Simulation summary

| formula | case | functional | remark | ΔE$_{IS}$ relative to a lone neutral passivated DB and NH$_{3}$ gas [eV] |
|---|---|---|---|---|
| a Ge dangling bond (backed by two Si and one Ge) near the interface of SiO2 on relaxed Si0.5Ge0.5(001) | 0.5 Å into the Si0.5Ge0.5 from interface 2, total charge 0, reaction: Ge-H + NH3 → Ge-NH2 + H2 | r²SCAN+rVV10 | one path at one site in one model; an end point may not be fully relaxed; the path dips below its start; not checked against measurements | -0.26 |